First-principles data

CoZr deposited on amorphous ZrO₂ by DFT (r2SCAN) (remark: a learned potential made the glass) => vacuum WF of the gate electrode with the dielectric removed 3.49 eV, work of separation W_sep without relaxation 3.65 J/m^2
Sr₃Ta deposited on amorphous HfO₂ by DFT (r2SCAN) (remark: a learned potential made the glass) => vacuum WF of the gate electrode with the dielectric removed 2.64 eV
Ir₃Ni deposited on amorphous Al₂O₃ by DFT (r2SCAN) (remark: a learned potential made the glass) => vacuum WF of the gate electrode with the dielectric removed 4.91 eV, work of separation W_sep without relaxation 1.44 J/m^2
Ir₃Zn deposited on amorphous HfO₂ by DFT (r2SCAN) (remark: a learned potential made the glass) => vacuum WF of the gate electrode with the dielectric removed 4.52 eV, work of separation W_sep without relaxation 1.89 J/m^2
La₃Ti deposited on amorphous ZrO₂ by DFT (r2SCAN) (remark: a learned potential made the glass) => vacuum WF of the gate electrode with the dielectric removed 2.84 eV
Ti₃Hf deposited on amorphous HfO₂ by DFT (r2SCAN) (remark: a learned potential made the glass) => vacuum WF of the gate electrode with the dielectric removed 3.54 eV, work of separation W_sep without relaxation 4.09 J/m^2
Ta₃Ni deposited on amorphous HfO₂ by DFT (r2SCAN) (remark: a learned potential made the glass) => vacuum WF of the gate electrode with the dielectric removed 4.05 eV, work of separation W_sep without relaxation 3.33 J/m^2
Hf3Ti on amorphous Al2O3 by DFT (r2SCAN) (remark: a learned potential made the glass) => vacuum WF of the gate electrode with the dielectric removed 3.49 eV, work of separation W_sep without relaxation 4.33 J/m^2
Sc₃Ca deposited on amorphous HfO₂ by DFT (r2SCAN) (remark: a learned potential made the glass) => vacuum WF of the gate electrode with the dielectric removed 2.98 eV, work of separation W_sep without relaxation 3.82 J/m^2
Sb₃Ta deposited on amorphous HfSiO₄ by DFT (r2SCAN) (remark: a learned potential made the glass) => vacuum WF of the gate electrode with the dielectric removed 4.41 eV, work of separation W_sep without relaxation 0.171 J/m^2
Hf₃Zn deposited on amorphous HfO₂ by DFT (r2SCAN) (remark: a learned potential made the glass) => vacuum WF of the gate electrode with the dielectric removed 3.54 eV, work of separation W_sep without relaxation 3.54 J/m^2
Au₃Cr deposited on amorphous HfO₂ by DFT (r2SCAN) (remark: a learned potential made the glass) => vacuum WF of the gate electrode with the dielectric removed 4.44 eV, work of separation W_sep without relaxation 1.50 J/m^2
Ta₃Mo deposited on amorphous ZrO₂ by DFT (r2SCAN) (remark: a learned potential made the glass) => vacuum WF of the gate electrode with the dielectric removed 4.03 eV, work of separation W_sep without relaxation 3.67 J/m^2
Pd3Pt on amorphous ZrO2 by DFT (r2SCAN) (remark: a learned potential made the glass) => vacuum WF of the gate electrode with the dielectric removed 4.85 eV, work of separation W_sep without relaxation 1.20 J/m^2
Ir₃Rh deposited on amorphous HfO₂ by DFT (r2SCAN) (remark: a learned potential made the glass) => vacuum WF of the gate electrode with the dielectric removed 4.89 eV, work of separation W_sep without relaxation 1.80 J/m^2
AlSc deposited on amorphous HfO₂ by DFT (r2SCAN) (remark: a learned potential made the glass) => vacuum WF of the gate electrode with the dielectric removed 3.11 eV, work of separation W_sep without relaxation 3.40 J/m^2
NbW deposited on amorphous HfO₂ by DFT (r2SCAN) (remark: a learned potential made the glass) => vacuum WF of the gate electrode with the dielectric removed 3.76 eV, work of separation W_sep without relaxation 2.85 J/m^2
Sb3Al on amorphous HfO2 by DFT (r2SCAN) (remark: a learned potential made the glass) => vacuum WF of the gate electrode with the dielectric removed 4.36 eV, work of separation W_sep without relaxation 1.30 J/m^2
Ba₃Be deposited on amorphous ZrO₂ by DFT (r2SCAN) (remark: a learned potential made the glass) => vacuum WF of the gate electrode with the dielectric removed 2.38 eV
Ti₃Pt deposited on amorphous HfSiO₄ by DFT (r2SCAN) (remark: a learned potential made the glass) => vacuum WF of the gate electrode with the dielectric removed 3.48 eV, work of separation W_sep without relaxation 2.80 J/m^2
LuZr deposited on amorphous Al₂O₃ by DFT (r2SCAN) (remark: a learned potential made the glass) => vacuum WF of the gate electrode with the dielectric removed 2.98 eV, work of separation W_sep without relaxation 4.20 J/m^2
CuZn deposited on amorphous HfO₂ by DFT (r2SCAN) (remark: a learned potential made the glass) => vacuum WF of the gate electrode with the dielectric removed 4.21 eV, work of separation W_sep without relaxation 1.04 J/m^2
BeNb on amorphous HfO2 by DFT (r2SCAN) (remark: a learned potential made the glass) => vacuum WF of the gate electrode with the dielectric removed 3.90 eV, work of separation W_sep without relaxation 3.16 J/m^2
CaNb deposited on amorphous HfO₂ by DFT (r2SCAN) (remark: a learned potential made the glass) => vacuum WF of the gate electrode with the dielectric removed 2.90 eV, work of separation W_sep without relaxation 2.76 J/m^2
W deposited on amorphous Al₂O₃ by DFT (r2SCAN) (remark: a learned potential made the glass) => vacuum WF of the gate electrode with the dielectric removed 4.41 eV, work of separation W_sep without relaxation 2.44 J/m^2
Ru₃Hf deposited on amorphous Al₂O₃ by DFT (r2SCAN) (remark: a learned potential made the glass) => vacuum WF of the gate electrode with the dielectric removed 4.00 eV, work of separation W_sep without relaxation 2.41 J/m^2
IrNb deposited on amorphous HfO₂ by DFT (r2SCAN) (remark: a learned potential made the glass) => vacuum WF of the gate electrode with the dielectric removed 3.87 eV, work of separation W_sep without relaxation 3.32 J/m^2
Y3Ir on amorphous HfO2 by DFT (r2SCAN) (remark: a learned potential made the glass) => vacuum WF of the gate electrode with the dielectric removed 2.93 eV
Ta₃Hf deposited on amorphous ZrO₂ by DFT (r2SCAN) (remark: a learned potential made the glass) => vacuum WF of the gate electrode with the dielectric removed 3.78 eV, work of separation W_sep without relaxation 3.85 J/m^2
Ru3Zr on amorphous ZrO2 by DFT (r2SCAN) (remark: a learned potential made the glass) => vacuum WF of the gate electrode with the dielectric removed 3.82 eV, work of separation W_sep without relaxation 3.06 J/m^2
Sc₃W deposited on amorphous ZrO₂ by DFT (r2SCAN) (remark: a learned potential made the glass) => vacuum WF of the gate electrode with the dielectric removed 3.13 eV, work of separation W_sep without relaxation 4.59 J/m^2
NiZn deposited on amorphous Al₂O₃ by DFT (r2SCAN) (remark: a learned potential made the glass) => vacuum WF of the gate electrode with the dielectric removed 4.12 eV, work of separation W_sep without relaxation 1.01 J/m^2